Simulation summary

Q: What does r²SCAN+D3(BJ) give for orthorhombic BiBa2KO5 (Immm) (-1% biaxial strain in the (010) plane)?
A: The mean electronic relative permittivity is 3.909 and the long-wavelength refractive index (mean over directions) is 1.977.

Q: What does AK13 give for tetragonal lutetium niobate (P4/nbm)?
A: The mean electronic relative permittivity is 4.609, the long-wavelength refractive index (mean over directions) is 2.147 and the birefringence (extraordinary less ordinary index) is 0.066.